Simulation summary

Within r2SCAN shifted to the HSE06 gap, Sr₂CuTaO₆ [C2/m] is found to have a long-wavelength index of refraction of 2.46, an optical permittivity ε_opt of 6.05, an index of refraction at 589 nm of 3.25, a Δn(λ → ∞) of 0.610, a double refraction for 589 nm light of 1.524 and a direct absorption onset at α = 1 μm⁻¹ of 1.86 eV.

Sr₃CaSn₁₆ [Imm2] was studied in r2SCAN meta-GGA, where its average Bader charge of Sr equals 1.34 e, its average Bader charge of Ca equals 1.36 e and its average Bader charge of Sn equals -0.34 e.